TiCa2GeO6 in Fm-3m, No. 225
functional: DFT (LDA)
wavenumber of the lowest-lying optical phonon at the Brillouin zone centre (negative if imaginary): -215.0 1/cm

AgNa2AsSe4 in I-4, No. 82, at the lattice parameters of Na2AgAsS4
functional: DFT-r2SCAN
wavenumber of the lowest-lying optical phonon at the Brillouin zone centre (negative if imaginary): -48.81 1/cm

SnPb4STe4 in R3m, No. 160
functional: DFT-PBEsol
wavenumber of the lowest-lying optical phonon at the Brillouin zone centre (negative if imaginary): 30.43 1/cm
average κL at 300 K: 1.082 W/m-K
κL perpendicular to c at 300 K: 1.056 W/m-K
lattice thermal conductivity in the c direction at 300 K: 1.134 W/m-K
isotopically pure lattice thermal conductivity κ_pure at 300 K, averaged over x, y and z: 1.084 W/m-K

HfLa2CaO6 in R3, No. 146
functional: DFT-r2SCAN
wavenumber of the lowest-lying optical phonon at the Brillouin zone centre (negative if imaginary): 106.1 1/cm
ε∞ (isotropic average): 4.157
isotropically averaged refractive index n(λ → ∞): 2.039
double refraction (ne − no): -0.064

AuBe5-type Ni5Zr
functional: SevenNet-0 (machine-learned potential)
wavenumber of the lowest-lying optical phonon at the Brillouin zone centre (negative if imaginary): 83.61 1/cm

PbMgSeS in P1, No. 1
functional: DFT-PBEsol
remark: doubtful: it relaxed to a cell whose proportions differ from the given one's by over 8%
wavenumber of the lowest-lying optical phonon at the Brillouin zone centre (negative if imaginary): 31.61 1/cm
ε∞ (isotropic average): 9.319
isotropically averaged refractive index n(λ → ∞): 3.053

Ge2S3 in R-3m
functional: rev-vdW-DF2
wavenumber of the lowest-lying optical phonon at the Brillouin zone centre (negative if imaginary): 60.94 1/cm

r-BN in R3m, No. 160, +1% uniaxial deformation along [11-20]
functional: rev-vdW-DF2
wavenumber of the lowest-lying optical phonon at the Brillouin zone centre (negative if imaginary): 742.5 1/cm
average κL at 300 K: 292.9 W/m-K
κL perpendicular to c at 300 K: 435.0 W/m-K
isotopically pure lattice thermal conductivity κ_pure at 300 K, averaged over x, y and z: 342.8 W/m-K
experiment: unstrained BN (phase not stated): thermal conductivity 60 W/(m K) (ceramic, 298 to 373 K), thermal conductivity 390 W/(m K) (polycrystal, in the basal plane, 300 K, pyrolytic, 4.4% porosity)

LiCsO2Cl in Cm, No. 8
functional: DFT-r2SCAN
wavenumber of the lowest-lying optical phonon at the Brillouin zone centre (negative if imaginary): 51.22 1/cm

PtV3N in Pm-3m, No. 221
functional: rVV10
wavenumber of the lowest-lying optical phonon at the Brillouin zone centre (negative if imaginary): 145.5 1/cm

W3Rh5 in Amm2, at 4.5 GPa
functional: PET-OMat-S (machine-learned potential)
wavenumber of the lowest-lying optical phonon at the Brillouin zone centre (negative if imaginary): 98.14 1/cm

SnCuZr2 in P4/mmm, No. 123, at the lattice parameters of Ti2CuSn
functional: DFT-r2SCAN
wavenumber of the lowest-lying optical phonon at the Brillouin zone centre (negative if imaginary): 152.1 1/cm

TiK2Br4Cl2 in I4/mmm, No. 139
functional: DFT-PBEsol
wavenumber of the lowest-lying optical phonon at the Brillouin zone centre (negative if imaginary): -32.77 1/cm
ε∞ (isotropic average): 4.157
isotropically averaged refractive index n(λ → ∞): 2.039

ZnHgBeS3 in Imm2, No. 44, ε_biax = +1.5% in the (100) plane
functional: DFT-PBEsol
wavenumber of the lowest-lying optical phonon at the Brillouin zone centre (negative if imaginary): 38.79 1/cm

Au3Na2KP2 in R-3m, No. 166, [1-100], [0001] shear strain component = +3%
functional: DFT-HSE06
wavenumber of the lowest-lying optical phonon at the Brillouin zone centre (negative if imaginary): 31.87 1/cm

Nb4Ta3Hf in P4/mmm, No. 123
functional: PET-OMat-S (machine-learned potential)
wavenumber of the lowest-lying optical phonon at the Brillouin zone centre (negative if imaginary): 74.76 1/cm